Calculations on YScNi2Al4 [Amm2] with DFT-PBEsol yield a density of states within about 0.2 eV of the Fermi energy of 0.488 states/eV per atom, an isotropic shear modulus μ (Hill approximation) of 63.28 GPa, a Young's modulus E in the Hill approximation of 158.1 GPa, a Poisson's ratio (Voigt–Reuss–Hill average) of 0.249, a longitudinal wave velocity of the polycrystalline aggregate of 6.461 km/s and a polycrystalline transverse sound velocity of 3.735 km/s.
Calculations on TiS [P63/mmc] (-2.4% biaxial strain in the (10-10) plane) with DFT-HSE06 (remark: doubtful: the average over energy may be far from the value at the Fermi level itself, and can even change the other way) yield a density of states within about 0.2 eV of the Fermi energy of 0.316 states/eV per atom.
With DFT-r2SCAN, we obtain for HgCu3S3Te [R3m] a density of states within about 0.2 eV of the Fermi energy of 0.755 states/eV per atom.
Calculations on tetragonal Ga2Rh3V [#123] with HSEsol yield a density of states within about 0.2 eV of the Fermi energy of 0.312 states/eV per atom.